{"compound": "Mn₄Ta₂GeSi", "space_group": "P4/mmm", "method": "BEEF-vdW", "remark": "doubtful", "volume [Å^3/atom]": 13}
{"compound": "RhCo₂PdO₆", "space_group": "R3", "system": "R3 chemical order, 25% hetero-pairs", "method": "CHGNet 0.3.0 (machine-learned potential)", "relative energy vs. the R3 ordering with 100% heteroatomic pairs [meV/atom]": -7.847}
{"compound": "NbRbCl₆", "space_group": "C2/m", "method": "DFT-r2SCAN", "computed minimum direct band gap [eV]": 2.432}
{"compound": "Nb₃Co₂Ge₄", "space_group": "C2/m", "method": "BEEF-vdW", "computed band gap [eV]": 0.0}
{"compound": "Ga₃Ni₁₂Ir", "space_group": "P4/mmm", "method": "DFT-PBEsol", "volume [Å^3/atom]": 11}
{"compound": "GaPbInF₆", "space_group": "P312", "method": "HSE06+BSE", "median optical transition energy [eV]": 5.505}
{"compound": "HgCdSTe", "space_group": "P3m1", "system": "+1% isotropic strain within the (112̄0) plane", "method": "DFT-PBEsol", "min. optical phonon freq. at Γ (imag. as negative) [cm-1]": 24.90}
{"compound": "InPt₅Ge", "space_group": "P4/mmm", "system": "-0.75% isotropic strain within the (001) plane", "method": "DFT-PBEsol", "volume [Å^3/atom]": 16}
{"compound": "ZnMg₂BN₃", "space_group": "P6₃/mmc", "method": "PET-OMat-S (machine-learned potential)", "compression modulus [GPa]": 109}
{"compound": "gallium dibromide", "space_group": "C2/m", "method": "DFT (LDA)", "computed minimum direct band gap [eV]": 2.100}
{"compound": "BaSiF6", "space_group": "Fm-3m", "method": "DFT-HSE06", "computed minimum direct band gap [eV]": 9.043}
{"compound": "AuNb", "space_group": "P4/mmm", "system": "+1% isotropic strain within the (001) plane", "method": "PBEsol+DMFT", "maximum long-time d-shell magnetic moment in the paramagnetic phase [μ_B]": 0.143, "largest unscreened (instantaneous) d-shell local moment [μ_B]": 1.764, "quasiparticle mass enhancement": 1.132}
{"compound": "AlSnMg₆", "space_group": "P4/mmm", "method": "DFT-r2SCAN", "elastic constant C33 [GPa]": 88.96, "polycrystalline Poisson's ratio ν (Hill average)": 0.272, "polycrystalline longitudinal sound velocity [km s⁻¹]": 5.438, "polycrystalline transverse sound velocity [km s⁻¹]": 3.042, "Debye temperature from elastic wave velocities [K]": 363.6}
{"compound": "BaSrPb", "space_group": "P4/nmm", "method": "DFT-HSE06", "volume [Å^3/atom]": 44}
{"compound": "C₁₇H₂₂B₁₀", "space_group": "P1̄", "method": "PBE0", "computed band gap [eV]": 3.5}
{"compound": "GeCl₃F₃Si", "space_group": "C2/m", "system": "under 2 GPa pressure", "method": "r2SCAN+rVV10+SOC", "computed minimum direct band gap [eV]": 5.326}
{"compound": "Au3Cu", "space_group": "Pmmn", "system": "-0.8% biaxial strain in the (001) plane", "method": "DFT-r2SCAN", "density of electronic states g(E) within roughly 0.2 eV on either side of the Fermi level [states/eV per atom]": 0.283, "energy difference ΔE with respect to the unstrained lattice [meV/atom]": 1.144, "mean in-plane stress σ∥ (positive = tensile) [GPa]": -1.450}
{"compound": "Rh₂MnTi", "space_group": "Pmmm", "method": "MS0", "density of electronic states g(E) within roughly 0.4 eV on either side of the Fermi level [states/eV per atom]": 0.385, "maximum atom-resolved spin moment [μ_B]": 3.759}
{"compound": "MnRh", "space_group": "Pm-3m", "system": "spins up-up-down", "method": "DFT-PBEsol", "magnetic moment per atom [Bohr magnetons per atom]": 0.7}
{"compound": "B₆PN₃Sb₂", "space_group": "P3m1", "method": "DFT-r2SCAN", "heat of formation [eV atom⁻¹]": 0.3}
{"compound": "Cu₂ScLuO₂Se₂", "space_group": "P4mm", "method": "DFT-PBEsol", "Debye temperature from elastic wave velocities [K]": 292.3}
{"compound": "V2SSe3", "space_group": "Pmn21", "method": "r2SCAN+rVV10", "magnetic moment per atom [Bohr magnetons per atom]": 0.4}
{"compound": "Sc2RePt3Si4", "space_group": "P-4m2", "method": "DFT-r2SCAN", "volume [Å^3/atom]": 16}
{"compound": "Zn4Hg3Se3Te4", "space_group": "R3m", "system": "-1% biaxial strain in the (0001) plane", "method": "DFT-r2SCAN", "volume [Å^3/atom]": 29}